Simulation summary

FeSe (iron(II) selenide), nanosheet
functional: DFT-LDA
remark: doubtful
min. optical phonon freq. at Γ (imag. as negative): 143.3 1/cm